Task: estimate the HISS result for interstitial hydrogen near the interface between amorphous Al2O3 and the underlying amorphous SiO2 (host a-SiO2, depth from interface 2: 4.3 Å, bonded neighbors: 1 O at q = +1, 1 Si at q = -1) (remark: one site in one model; shallow levels aren't counted; its depth differs with its charge).
Answer: stable defect charge at EF − EV = 0, with EV that of a-Al2O3 1 e and charge state of lowest formation energy at the conduction band minimum of amorphous Al2O3 -1 e